First-principles data

## Ba1 Bi2 Te4 (R-3m, no. 166)
LDA results
E_f: -0.64 eV atom⁻¹

## L10 VPt, uniaxial [001] strain of -1%
PBEsol+D3(BJ)-ATM results
density of electronic states g(E) within roughly 0.2 eV on either side of the Fermi level: 0.658 states/eV per atom
Fermi velocity averaged over the Fermi surface: 4.716 10⁵ m/s
strain energy per atom: 1.967 meV atom⁻¹
uniaxial stress (tension positive): -4.116 GPa

## Al1 Hf1 Pt5 (P4/mmm, no. 123)
HSE12s results
density of electronic states g(E) within roughly 0.2 eV on either side of the Fermi level: 0.213 states/eV per atom

## Ir4Se3SF4 (R3m)
vdW-DF3-opt1 results
direction-averaged hole mass mh (harmonic mean): 0.770 m_e
formation energy referenced to the R3m phases of IrSF and IrSeF: -0.171 meV atom⁻¹

## ordered In0.5Ga0.5P0.25Sb0.75 (P3m1, no. 156)
PET-MAD-S 1.6 (machine-learned potential) results
G_Hill: 26.62 GPa
VRH-averaged elastic modulus E: 67.69 GPa
elastic stiffness constant C11: 86.26 GPa
elastic stiffness constant C12: 32.96 GPa
elastic stiffness constant C13: 24.74 GPa
elastic stiffness constant C33: 108.1 GPa

## Al3NPSb (P3m1)
PBEsol results
lowest optical phonon frequency at Γ (imaginary shown as negative): 44.22 cm^-1

## Mg1 Se2 Sr1 (R3m, no. 160)
HSE06 results
computed smallest direct gap: 3.015 eV

## Lu3 N2 (P-3m1, no. 164)
r2SCAN results
out-of-plane (c-axis) ρλ product: 86.86 10⁻¹⁶ Ω m²

## Au5 Rh3 Ti4 (C2/m, no. 12)
r2SCAN results
E_f: -0.45 eV atom⁻¹

## CoNi3Ag2 (P2/m)
PBEsol+SOC results
net magnetization: 0.55 μ_B/atom

## Al2 As2 In1 Sb1 (P3m1, no. 156)
SevenNet-0 (machine-learned potential) results
G_Hill: 20.50 GPa
VRH-averaged elastic modulus E: 54.52 GPa
elastic stiffness constant C11: 82.99 GPa
elastic stiffness constant C12: 39.42 GPa
elastic stiffness constant C13: 36.32 GPa
elastic stiffness constant C33: 90.33 GPa

## Ti2Ge (I4/mcm)
r2SCAN results
E_f: -0.62 eV atom⁻¹

## Ba1 Pt1 Sb2 (P2/m, no. 10)
r2SCAN results
E_f: -0.91 eV atom⁻¹

## As1 La2 Pd2 Sn1 (P-6m2, no. 187)
HSE06 results
remark: doubtful: it includes the strain energy of another functional's geometry
E_f: -1.25 eV atom⁻¹

## NbMo3 (P42/mmc)
r2SCAN results
atomic volume: 16.4 Å3/atom

## RaAl2Br6 (R3)
HSE06+D3(BJ) results
atomic volume: 35.2 Å3/atom